Computed values

Ba4Sr3CaBi4 (space group I-42m) by HSE -> calculated electronic band gap 0.00 eV
Ba<sub>4</sub>Ag<sub>2</sub>N, thin film exposing the (010) face, thickness: approx. 12 Å, indexing: ordered cell, substitution: Sr for outermost Ba by HSE -> calculated electronic band gap 0.00 eV
RhIr<sub>2</sub>Te<sub>6</sub>(110) slab (space group C2/m, No. 12), d<sub>slab</sub> = 7.9 Å by HSE -> calculated electronic band gap 0.00 eV
LaCuO<sub>3</sub> (space group Pbcm, No. 57) by WC -> calculated electronic band gap 0.84 eV
Sr<sub>3</sub>Si<sub>2</sub>As<sub>4</sub>(001) slab (space group C2/c, No. 15), d<sub>slab</sub> = 6.2 Å by HSE -> calculated electronic band gap 1.77 eV
Sr<sub>2</sub>MgH<sub>6</sub> (space group P-3m1, No. 164) by PBE0 -> calculated electronic band gap 4.45 eV
V<sub>4</sub>AgAuS<sub>8</sub> (space group Cm, No. 8) by rSCAN -> calculated electronic band gap 0.00 eV
Ru<sub>2</sub>CuAl<sub>3</sub>, thin film exposing the (010) face, parent-cubic {110} orientation, with a thickness of about 12 Å by BLYP -> calculated electronic band gap 0.00 eV
Sc<sub>7</sub>Rh<sub>2</sub>Se<sub>2</sub>(010) slab (space group Imm2, No. 44), d<sub>slab</sub> = 7.0 Å by GGA-PBEsol -> calculated electronic band gap 0.00 eV
W<sub>4</sub>Mo<sub>4</sub>Cr(010) slab (space group Fmmm, No. 69), d<sub>slab</sub> = 14.0 Å by HSE -> calculated electronic band gap 0.00 eV
disilver sulfide(001) slab (space group P2<sub>1</sub>2<sub>1</sub>2<sub>1</sub>, No. 19), d<sub>slab</sub> = 7.1 Å by HSE -> calculated electronic band gap 1.33 eV [measured: bulk Ag2S (P21/c): band gap 1.1 eV (approximate)]
Pd<sub>5</sub>Sn(10-10) slab (space group R32, No. 155), d<sub>slab</sub> = 4.2 Å by r²SCAN -> calculated electronic band gap 0.00 eV
SnGeSb<sub>4</sub>Te<sub>8</sub> (space group Pm, No. 6), isolated sheet, 1-layer by HSEsol -> calculated electronic band gap 0.40 eV
SrPdSb (space group P-6m2, No. 187) by HISS+SOC -> calculated electronic band gap 0.00 eV
Rh2Pt7 (space group P-31m), (10-10) surface, 8.2 Å film by HSE -> calculated electronic band gap 0.00 eV
TaNbW6 (space group Imm2), (010) surface, 11.2 Å film by HSE -> calculated electronic band gap 0.00 eV
HfPtPd<sub>2</sub>, thin film exposing the (100) face, thickness ≈ 10 Å, indexed as {110} in the underlying tetragonal cell, Cu substituted for the outermost Pd by HISS -> calculated electronic band gap 0.00 eV
ordered SrMg<sub>0.5</sub>Zn<sub>0.5</sub>, thin film exposing the (110) face, thickness: approx. 14 Å, indexing: ordered cell, substitution: Ag for outermost Zn by r²SCAN -> calculated electronic band gap 0.00 eV
NiCu(10-11) slab (space group R-3m, No. 166), d<sub>slab</sub> = 8.5 Å by LDA -> calculated electronic band gap 0.00 eV
Sc<sub>3</sub>Co<sub>2</sub>Si<sub>4</sub> (space group C2/m, No. 12) by HSE -> calculated electronic band gap 0.00 eV
Zn<sub>2</sub>CdIn<sub>3</sub>P<sub>3</sub>Se<sub>3</sub> (space group Cm, No. 8) by HSE -> calculated electronic band gap 1.63 eV
Sc<sub>3</sub>Se(110) slab (space group I-4, No. 82), d<sub>slab</sub> = 7.8 Å by HISS -> calculated electronic band gap 0.00 eV
Ta<sub>5</sub>Ni<sub>8</sub>(10-11) slab (space group R-3m, No. 166), d<sub>slab</sub> = 12.2 Å by HSE -> calculated electronic band gap 0.00 eV
Ta<sub>6</sub>Ru<sub>5</sub>Rh, thin film exposing the (100) face, thickness ≈ 12 Å, indexed as {110} in the underlying tetragonal cell, Co substituted for the outermost Ru by HSE -> calculated electronic band gap 0.00 eV